Calculated properties

- CrTaTe4 [P2/m], spins alternating (010) planes: rev-vdW-DF2 net spin moment 0.00 μ_B/atom
- EuHfP2 [R-3m], at 1.5 GPa: r²SCAN net spin moment 1.69 μ_B/atom
- Ag2V9O19 [C2/m, monoclinic]: r²SCAN net spin moment 0.30 μ_B/atom
- Mn3NiC [P4/mmm, tetragonal]: PBEsol (remark: doubtful) net spin moment 0.18 μ_B/atom
- InVO3 [R3c], -3.6% uniaxial strain along [0001]: LAK net spin moment 0.40 μ_B/atom
- FeNiB [Ima2, orthorhombic], at 16 GPa: PBE net spin moment 0.64 μ_B/atom
- InCoVF6 [P42nm, tetragonal]: PBE+U net spin moment 0.00 μ_B/atom
- beta-FeB [Pnma, orthorhombic], -0.8% biaxial strain in the (001) plane: BLYP net spin moment 0.56 μ_B/atom [experiment: unstrained FeB (FeB type, Pnma): saturation moment per atom 0.56 μB (bulk magnetic measurements)]
- TiWCo4 [F-43m, cubic]: PBE net spin moment 0.24 μ_B/atom
- Cu2ZnSnO4 [P-3m1, trigonal], at 8 GPa: PBEsol net spin moment 0.00 μ_B/atom
- alpha-Co [P63/mmc, hexagonal]: PBE net spin moment 1.58 μ_B/atom [experiment: saturation moment per atom 1.7 μB (0 K)]
- MoTiTe4 [P4/mmm, tetragonal], +1.5% biaxial strain in the (001) plane, other dimensions held: HSE06 net spin moment 0.53 μ_B/atom
- MnFeTi4O8 [F-43m, cubic], -2% biaxial strain in the (001) plane: PBE net spin moment 0.44 μ_B/atom
- CaFe4O8 [R-3m, rhombohedral]: optB86b-vdW net spin moment 0.46 μ_B/atom
- Ca4Fe2O7 [Cmce]: r²SCAN net spin moment 0.00 μ_B/atom
- Ti3VO8 [C2/m, monoclinic], +3% uniaxial strain along [010]: r²SCAN net spin moment 0.08 μ_B/atom